Simulation summary

LaPdO₄ (P1̄, No. 2) was studied in optB88-vdW, where its DOS within ~0.2 eV of EF equals 0.615 states/eV per atom.
Y₆PdIn₂ (P6̄2m, No. 189) was studied in LDA, where its DOS within ~0.2 eV of EF equals 1.557 states/eV per atom.